- Cu5In (space group P-62m, #189): HISS density of states within about 0.2 eV of the Fermi level 0.211 states/eV per atom
- RuRh2Pt(100) surface (space group I4/mmm, #139), 5.7 Å film: r2SCAN+SOC density of states within about 0.2 eV of the Fermi level 1.345 states/eV per atom
- Hf4Sb2AsP (space group P-3m1), (11-20) surface, 9.5 Å film: r2SCAN+D3(BJ)-ATM density of states within about 0.2 eV of the Fermi level 0.362 states/eV per atom
- Pt2ZnGa2, (100) film, about 14 Å thick (on the ordered crystal's own axes), with Sn for the outermost Ga: PBEsol density of states within about 0.2 eV of the Fermi level 0.288 states/eV per atom
- hafnium mononitride, slab model of the (11-20) surface, about 8 Å thick, with Zr for the outermost Hf: HSE12 density of states within about 0.2 eV of the Fermi level 0.212 states/eV per atom
- CaAuAl2(001) surface (space group Cmcm, #63), 7.0 Å film: r2SCAN (remark: doubtful) density of states within about 0.2 eV of the Fermi level 0.571 states/eV per atom
- Sc3Pd2Zn (space group P4/mmm): r2SCAN+SOC density of states within about 0.2 eV of the Fermi level 0.588 states/eV per atom
- Y3RhNi (space group P2_1/m, #11): HSE06 density of states within about 0.2 eV of the Fermi level 0.578 states/eV per atom
- LaRhNiAl2(100) surface (space group P4/nmm, #129), 6.4 Å film: r2SCAN (remark: doubtful) density of states within about 0.2 eV of the Fermi level 0.710 states/eV per atom
- Ti6GaN, slab model of the (11-20) surface, about 12 Å thick (on the ordered crystal's own axes): r2SCAN density of states within about 0.2 eV of the Fermi level 1.077 states/eV per atom
- Cs4PtO4 (space group C2/m, #12): LDA density of states within about 0.2 eV of the Fermi level 1.255 states/eV per atom
- Nb6Mo5Co(001) surface (space group Immm, #71), 13.5 Å film: HSE06 density of states within about 0.2 eV of the Fermi level 0.603 states/eV per atom